Simulation summary

cubic ZrPdNiSn (F-43m) / r²SCAN / density of states within about 0.2 eV of the Fermi level 0.482 states/eV per atom / mean Fermi velocity 4.407 10⁵ m/s
tetragonal CaNi4AsP2 (P4/mmm) / HSE / density of states within about 0.2 eV of the Fermi level 0.406 states/eV per atom / shear modulus (Hill average) 63.47 GPa / Young's modulus (Hill average) 166.1 GPa / elastic constant C11 243.2 GPa / elastic constant C12 81.90 GPa / elastic constant C13 100.5 GPa
orthorhombic Ti3Mo5 (Fmmm) / HSEsol / density of states within about 0.2 eV of the Fermi level 0.838 states/eV per atom
rhombohedral Ga5N3Sb2 (R3m) / HSE / density of states within about 0.2 eV of the Fermi level 0.172 states/eV per atom
rhombohedral Ba2CuZn (R3m) / optB88-vdW / density of states within about 0.2 eV of the Fermi level 0.863 states/eV per atom / mean Fermi velocity 3.820 10⁵ m/s
trigonal Zr3S4Te2 (P3m1) / sX-LDA / density of states within about 0.2 eV of the Fermi level 0.188 states/eV per atom
HfSiCSn (R3m), on the lattice of GeSiCSn / HSE / density of states within about 0.2 eV of the Fermi level 0.500 states/eV per atom / mean Fermi velocity 2.168 10⁵ m/s
W4Cu3 (P6/mmm), on the lattice of Nb4Cu3 / r²SCAN / density of states within about 0.2 eV of the Fermi level 0.843 states/eV per atom
B2 MnPd / r2SCAN+SOC (remark: not the ground state) / density of states within about 0.2 eV of the Fermi level 0.514 states/eV per atom / largest spin moment on one atom 4.143 μB / largest orbital moment on one atom, in size 0.024 μB; vs lab value: MnPd (CuAuI type, P4/mmm): ordered moment 4.4 μB (for Mn, 298 K, neutron diffraction)
tetragonal ordered Ta0.5Nb0.5W3 (P4/mmm) / GGA-PBEsol (remark: doubtful: the k-mesh, or the interpolation on it, may be too coarse) / density of states within about 0.2 eV of the Fermi level 0.374 states/eV per atom
cubic ZrAuZn2 (F-43m) / rSCAN / density of states within about 0.2 eV of the Fermi level 0.344 states/eV per atom / mean Fermi velocity 6.626 10⁵ m/s
orthorhombic Hf2NbAlC4 (Pmmm) / r2SCAN+SOC / density of states within about 0.2 eV of the Fermi level 0.121 states/eV per atom